{"compound": "Pt5Zn2Ge", "space_group": "Pbam, No. 55", "method": "DFT (r2SCAN)", "Ge 4p electron count per atom (filled states)": 3.0, "mean energy of the filled germanium 4p states measured from the Fermi level [eV]": -5.16}
{"compound": "Fr2ScF5", "space_group": "P4/mmm, No. 123", "method": "DFT (r2SCAN)", "E_f [eV atom⁻¹]": -3.64}
{"compound": "Mg3Ga6Al", "space_group": "Immm", "method": "DFT (r2SCAN)", "Fermi-level density of states [per eV per atom]": 0.33}
{"compound": "Zr5Ir2Bi2", "space_group": "Cmce", "method": "DFT (r2SCAN)", "Bi 6p electron count per atom (filled states)": 3.8, "mean energy of the filled bismuth 6p states measured from the Fermi level [eV]": -2.82}
{"compound": "RaSrAl4O8", "space_group": "Imm2, No. 44", "method": "DFT (r2SCAN)", "non-SOC r2SCAN band gap [eV]": 5.00}
{"compound": "Hf2Pd9Te", "space_group": "P4/mmm, No. 123", "method": "DFT (r2SCAN)", "average Bader charge of Hf [e]": 1.85, "average Bader charge of Pd [e]": -0.43, "average Bader charge of Te [e]": 0.12}
{"compound": "Tl2FeF6", "space_group": "P-1", "method": "r2SCAN+U", "E_f [eV atom⁻¹]": -2.21}
{"compound": "KEuGeSe4", "space_group": "P21/m", "method": "r2SCAN+rVV10", "Fermi-level density of states [per eV per atom]": 0.58}
{"compound": "USeI", "space_group": "Pmmn, No. 59", "method": "r2SCAN+rVV10", "principal EFG component Vzz at the Se site [×10²¹ V/m²]": 0.47, "Se-site field-gradient asymmetry parameter": 0.89, "principal EFG component Vzz at the I site [×10²¹ V/m²]": -9.97, "I-site field-gradient asymmetry parameter": 0.29, "unsigned quadrupole coupling constant (QCC) of I [MHz]": 166, "highest I NQR frequency [MHz]": 49.0}
{"compound": "LiSrInO3", "space_group": "P21/m, No. 11", "method": "hybrid DFT (HSE06)", "theoretical smallest direct gap [eV]": 4.32, "theoretical SOC-corrected band gap [eV]": 4.25}
{"compound": "La3RuTl", "space_group": "P63/m, No. 176", "method": "DFT (r2SCAN)", "average Bader charge of La [e]": 1.07, "average Bader charge of Ru [e]": -1.43, "average Bader charge of Tl [e]": -1.78}
{"compound": "SnTe2 (tin ditelluride)", "space_group": "P21/m, No. 11", "method": "r2SCAN+rVV10", "volume [Å³ per atom]": 32.2}
{"compound": "Cs2Mg3MoF12", "space_group": "C2/m, No. 12", "method": "r2SCAN+U", "Mo magnetic moment [μ_B]": 1.10}
{"compound": "Ni2AuGe4", "space_group": "R-3m, No. 166", "method": "DFT (r2SCAN)", "absorption cross section per unit volume of a small sphere in water from 400 to 700 nm [μm²/μm³]": 11, "absorption cross section per unit volume of a small sphere in water from 700 to 1350 nm [μm²/μm³]": 4.1}
{"compound": "In2Nb3S6", "space_group": "R32, No. 155", "method": "r2SCAN+rVV10", "intraband plasma frequency [eV]": 2.12, "Fermi-surface rms average of vF [×10⁵ m/s]": 3.73, "ρ·λ [×10⁻¹⁶ Ω m²]": 42.0, "min. plasma freq. [eV]": 0.59, "maximum plasma frequency [eV]": 2.57, "best-axis ρλ [×10⁻¹⁶ Ω m²]": 28.8}
{"compound": "TaV5W6", "space_group": "Immm, No. 71", "method": "DFT (r2SCAN)", "real relative permittivity (n² − k²) at 633 nm": 0.18, "optical dielectric constant (imaginary part, 633 nm)": 24}
{"compound": "Ba6AsS4", "space_group": "Cmcm, No. 63", "method": "r2SCAN+rVV10", "Fermi-level density of states [per eV per atom]": 0.18}
{"compound": "Cs2Te3", "space_group": "Cmc21, No. 36", "method": "r2SCAN+rVV10", "me* [m₀]": 0.44}
{"compound": "Sr2CuGeSi2", "space_group": "Fmmm, No. 69", "method": "DFT (r2SCAN)", "Sr 4d PDOS at EF (states/eV/Sr atom)": 0.14, "Cu 3d PDOS at EF (states/eV/Cu atom)": 0.031, "Ge 4s PDOS at EF (states/eV/Ge atom)": 0.002, "Ge 4p PDOS at EF (states/eV/Ge atom)": 0.098, "Si 3p PDOS at EF (states/eV/Si atom)": 0.13}
{"compound": "Ba3Pd7Ga2", "space_group": "R-3m, No. 166", "method": "DFT (r2SCAN)", "principal EFG component Vzz at the Ga site [×10²¹ V/m²]": -7.95, "Ga-site field-gradient asymmetry parameter": 0.00, "unsigned quadrupole coupling constant (QCC) of Ga [MHz]": 32.9, "highest Ga NQR frequency [MHz]": 16.4}
{"compound": "Rb2AgEuF6", "space_group": "P-1, No. 2", "method": "DFT (r2SCAN)", "volume [Å³ per atom]": 18.9}
{"compound": "LaRhPdGa2", "space_group": "P4/nmm, No. 129", "method": "DFT (r2SCAN)", "remark": "metallic, and in good metals electrons carry most of the heat", "Pugh's ductility index (B/G)": 3.34, "P-wave velocity VP [km s⁻¹]": 4.38, "shear wave velocity [km s⁻¹]": 2.02, "mean sound velocity vm [km s⁻¹]": 2.28, "Debye temperature [K]": 254, "minimum lattice thermal conductivity κ_min [W/mK]": 0.65}
{"compound": "CaAuScSe3", "space_group": "P21/m", "method": "DFT (r2SCAN)", "theoretical E_gap [eV]": 0.00}
{"compound": "SrAg(SO4)2", "space_group": "P-1", "method": "DFT (r2SCAN)", "Ag 4d electron count per atom (filled states)": 9.4, "centroid of the occupied Ag 4d PDOS (E_VBM = 0) [eV]": -2.38, "S 3p electron count per atom (filled states)": 1.2, "centroid of the occupied S 3p PDOS (E_VBM = 0) [eV]": -6.42, "O 2p electron count per atom (filled states)": 4.9, "centroid of the occupied O 2p PDOS (E_VBM = 0) [eV]": -3.23}